r²SCAN run on Nb3GaC (#63) finished: modulus of rigidity (G) = 98 GPa, Young modulus = 255 GPa
r²SCAN+rVV10 run on La2ZnBi4 (P-4m2) finished: modulus of rigidity (G) = 31 GPa, Young modulus = 80 GPa
r²SCAN run on Ta3VC4 (#221) finished: modulus of rigidity (G) = 230 GPa, Young modulus = 556 GPa
r²SCAN run on Hf4CN2 (#12) finished: modulus of rigidity (G) = 136 GPa, Young modulus = 339 GPa
r²SCAN run on Nb5Se4 (#87) finished: modulus of rigidity (G) = 54 GPa, Young modulus = 141 GPa
r²SCAN run on D022 niobium trialuminide (#139) finished: modulus of rigidity (G) = 115 GPa, Young modulus = 269 GPa
r²SCAN run on α-quartz-type gallium(III) arsenate (#152) finished: modulus of rigidity (G) = 23 GPa, Young modulus = 57 GPa
r²SCAN run on MgNi4Ga3 (Im-3m) finished: modulus of rigidity (G) = 53 GPa, Young modulus = 144 GPa
r²SCAN run on Y3ScO (#221) finished: modulus of rigidity (G) = 38 GPa, Young modulus = 95 GPa
r²SCAN run on Ba2S3 (#109) finished: modulus of rigidity (G) = 16 GPa, Young modulus = 41 GPa
r²SCAN run on ZrPtGa (P-62c) finished: modulus of rigidity (G) = 82 GPa, Young modulus = 211 GPa
r²SCAN run on Ti2CS (#194) finished: modulus of rigidity (G) = 141 GPa, Young modulus = 338 GPa; vs observed: shear modulus = 125 GPa (211 MAX phase), Young's modulus = 292 GPa (hexagonal MAX phase, polycrystal, 298 K, sound velocities)
r²SCAN run on EuTi2Sb2O (#123) finished: modulus of rigidity (G) = 21 GPa, Young modulus = 58 GPa
r²SCAN run on Nb5Te4 (#87) finished: modulus of rigidity (G) = 41 GPa, Young modulus = 105 GPa
r²SCAN run on ScZr2In (P4/mmm) finished: modulus of rigidity (G) = 41 GPa, Young modulus = 106 GPa
r²SCAN run on CrIrO4 (#109) finished: modulus of rigidity (G) = 109 GPa, Young modulus = 286 GPa
r²SCAN run on Li2Mg2Ga (#63) finished: modulus of rigidity (G) = 27 GPa, Young modulus = 64 GPa
r²SCAN run on CaF2-type nickel disilicide finished: modulus of rigidity (G) = 58 GPa, Young modulus = 156 GPa
r²SCAN run on CaMg5Sb4 (#164) finished: modulus of rigidity (G) = 22 GPa, Young modulus = 57 GPa
r²SCAN run on ZrTa2N (#129) finished: modulus of rigidity (G) = 82 GPa, Young modulus = 219 GPa
r²SCAN run on La10Si8O3 (P6/mmm) finished: modulus of rigidity (G) = 51 GPa, Young modulus = 127 GPa
r²SCAN run on YRh6Si4 (P-6m2) finished: modulus of rigidity (G) = 98 GPa, Young modulus = 257 GPa
r²SCAN+rVV10 run on rocksalt lutetium monotelluride (#225) finished: modulus of rigidity (G) = 24 GPa, Young modulus = 66 GPa
r²SCAN run on scandium sesquioxide (#167) finished: modulus of rigidity (G) = 89 GPa, Young modulus = 231 GPa; vs observed: Sc2O3 (cubic, Ia-3): shear modulus = 90 GPa (293 K), Young's modulus = 220 GPa (293 K)